First-principles data

monoclinic YSeO$_3$F(010) (space group #11), 10.5 Å film / rev-vdW-DF2 / ionization potential (IP): 6.78 eV
tetragonal InP (indium(III) phosphide) (space group #136), (100) slab, 14.3 Å film / r2SCAN+D3(BJ)-ATM / ionization potential (IP): 5.50 eV; vs measured: InP (F-43m): ionisation energy 5.65 eV ((100) face, cleaned and annealed surface, UV photoemission)
orthorhombic Li$_2$ZrO$_3$ (lithium metazirconate) (space group #65), (010) slab, 19.0 Å film / MVS / ionization potential (IP): 6.37 eV
GaNbO4 (space group P2/c), (001) surface, 7.4 Å film / PBEsol / ionization potential (IP): 6.77 eV
orthorhombic SiSn(100) (space group #58), 12.0 Å film, hydrogen-capped / r2SCAN / ionization potential (IP): 4.94 eV
LiCeCu$_2$P$_2$, (11-20)-oriented film, about 8 Å thick, with La for the outermost Ce / r2SCAN / ionization potential (IP): 3.24 eV
monoclinic Hf$_5$SSe$_8$Te (space group #8), nanosheet, 1 layer / HSE03 / ionization potential (IP): 5.85 eV
Rb$_2$NaRhBr$_6$, (10-10)-oriented film, about 13 Å thick (on the ordered crystal's own axes), with Tl for the outermost Rb / sX-LDA / ionization potential (IP): 6.98 eV
CsGaBiH (space group P3m1), (11-20) surface, 13.6 Å film / AM05 / ionization potential (IP): 3.29 eV
tetragonal Ca$_2$BiF(001) (space group #129), 8.8 Å film / PBEsol / ionization potential (IP): 3.15 eV
orthorhombic MgVO$_3$(010) (space group #63), 15.2 Å film / PBEsol / ionization potential (IP): 4.45 eV
orthorhombic WSTe (space group #51), nanosheet, 1 layer / r2SCAN / ionization potential (IP): 5.11 eV
antiperovskite Sr$_3$GeO(100) (space group #62), 3.5 Å film / r2SCAN / ionization potential (IP): 2.53 eV
AlB2PAs2 (space group Imm2), (100) surface, 3.5 Å film / LDA / ionization potential (IP): 5.70 eV
hexagonal Na$_3$Ba$_3$PBi$_2$(10-10) (space group #189), 7.2 Å film / PBEsol / ionization potential (IP): 3.01 eV
SnSi3C2Ge2 (space group Fmm2), (110) surface, 9.8 Å film / r2SCAN / ionization potential (IP): 4.80 eV
rhombohedral BaVF$_6$(11-20) (space group #148), 3.7 Å film / PBEsol / ionization potential (IP): 5.35 eV
rhombohedral Tl$_2$MnSnCl$_6$(11-20) (space group #148), 3.7 Å film / PBEsol+SOC (remark: not the ground state) / ionization potential (IP): 5.22 eV
orthorhombic InGa$_2$N$_2$As(100) (space group #44), 6.9 Å film / HSE06 / ionization potential (IP): 4.57 eV
monoclinic VTeI (space group #11), nanosheet, 1 layer / rSCAN / ionization potential (IP): 5.41 eV
Li₂PdI₆, substitutional sodium impurity at the lithium site in a sheet, 1 out of 8 / HSE06 / ionization potential (IP): 6.75 eV
monoclinic KTlS(100) (space group #11), 5.6 Å film / HSE06 / ionization potential (IP): 3.86 eV
BeSe (beryllium selenide), nanosheet / vdW-DF-cx / ionization potential (IP): 5.87 eV
orthorhombic AgNO$_3$ (silver(I) nitrate) (space group #18), (001) slab, 10.2 Å film / LDA / ionization potential (IP): 6.81 eV
beta-nickel diphosphate(110), 9.9 Å film / r2SCAN (remark: not the ground state) / ionization potential (IP): 7.00 eV
rhombohedral Cd$_2$HgO$_3$(11-20) (space group #166), 5.1 Å film / r2SCAN+rVV10 / ionization potential (IP): 5.28 eV
trigonal CaAlSiH(11-20) (space group #156), 10.3 Å film / HSE12 / ionization potential (IP): 4.60 eV
orthorhombic CrAsTe(100) (space group #29), 6.3 Å film / HSE12 / ionization potential (IP): 5.61 eV
UB$_2$O$_6$ (uranyl metaborate), neutral vacancy on the O sublattice (next to 1 U) in a sheet, 27-atom cell / r2SCAN (remark: doubtful) / ionization potential (IP): 5.66 eV
Rb4IrO4 (space group C2/m), (010) surface, 6.5 Å film / LDA / ionization potential (IP): 0.90 eV
monoclinic K$_2$CaBr$_4$(100) (space group #12), 18.3 Å film / PBEsol / ionization potential (IP): 5.95 eV
rhombohedral Mg$_2$Cd$_3$S$_4$Se(11-20) (space group #160), 4.1 Å film / MS-PBEl / ionization potential (IP): 6.01 eV